First-principles data

## Nb6InS8 (P-3)
r²SCAN+rVV10 results
free-carrier plasma frequency along the direction where it is highest: 4.42 eV
largest minus smallest principal plasma frequency: 3.81 eV

## SnZr3 (Cmcm)
DFT-r2SCAN results
E_f: -0.39 eV/atom

## Ge3TeI2Br2 (C2)
DFT-HSE06 results
calculated energy band gap: 1.90 eV

## NaCuSn4Te5 (I-4)
DFT-r2SCAN results
hole density-of-states effective mass: 0.586 m_0
energy separation to the next band at the valence band maximum: 0.70 eV
electron Fermi surface complexity factor: 10.4